formula  system  functional  remark  Cu Hirshfeld charge [e]  Hirshfeld spin population ρ$_{spin}$(Cu)
gaseous Cu(nacnac)(SMe2)⁻  doublet, in loosely held pieces, anion of: (dimethyl sulfide)(N,N'-dimethyl-2,4-pentanediiminato)copper  ωB97X-D3(BJ)  the ion is at best metastable  -0.22  0.74